Computed values

MgWRh$_2$ (P4/mmm, no. 123) by PET-OMat-S (machine-learned potential) -> softest optical mode frequency at q = 0 (negative if unstable) 133.5 cm⁻¹
HfTiCu (I4mm, no. 107), +3% strain applied along the [100] axis by PBEsol -> softest optical mode frequency at q = 0 (negative if unstable) 137.1 cm⁻¹
ZrGaZn2 (I4/mmm) by PBEsol -> softest optical mode frequency at q = 0 (negative if unstable) 54.20 cm⁻¹
triiron aluminide (Fm$\bar{3}$m, no. 225) by LDA -> softest optical mode frequency at q = 0 (negative if unstable) 224.9 cm⁻¹
Ca3YAl8 (P3m1) by PET-OMat-S (machine-learned potential) -> softest optical mode frequency at q = 0 (negative if unstable) 115.2 cm⁻¹
HgCu$_2$Bi (Pmmn, no. 59) by HSE06 -> softest optical mode frequency at q = 0 (negative if unstable) 25.49 cm⁻¹
BaRuTe (P$\bar{6}$m2, no. 187) by PET-OMat-S (machine-learned potential) -> softest optical mode frequency at q = 0 (negative if unstable) 54.99 cm⁻¹
Y$_2$BiO$_2$ (I4/mmm, no. 139), +1.5% strain applied along the [100] axis by PET-OMat-S (machine-learned potential) -> softest optical mode frequency at q = 0 (negative if unstable) 57.75 cm⁻¹
Y$_2$ZnIn (P4/mmm, no. 123) by MACE-MPA-0 (machine-learned potential) -> softest optical mode frequency at q = 0 (negative if unstable) 90.59 cm⁻¹
Al$_3$BNP$_3$ (Cm, no. 8), under 2 GPa by r2SCAN -> softest optical mode frequency at q = 0 (negative if unstable) 117.2 cm⁻¹
HfAgZn$_4$ (P4/mmm, no. 123) by PET-MAD-S 1.6 (machine-learned potential) -> softest optical mode frequency at q = 0 (negative if unstable) 72.70 cm⁻¹
K$_2$LaYO$_4$ (P2/m, no. 10), shear strain of +3.38% between the [010] and [001] directions by PBEsol -> softest optical mode frequency at q = 0 (negative if unstable) 85.92 cm⁻¹, mean high-frequency relative permittivity 3.705, isotropically averaged refractive index n(λ → ∞) 1.925